| formula | case | theory | remark | result |
|---|---|---|---|---|
| gaseous NHBr⁺ | cation of: bromohydridonitrogen | ωB97M-V//ωB97X-D3(BJ) | a ground state's spin is unsure | ground-state spin multiplicity 3 |
| gas-phase ion-pair formation e⁻ + MoCpF2 → MoF2⁺ + Cp⁻ + e⁻ | - | ωB97M-V//ωB97X-D3(BJ) | not checked against measurements; a ground state's spin is unsure | thermochemical threshold energy at 0 K 10.46 eV |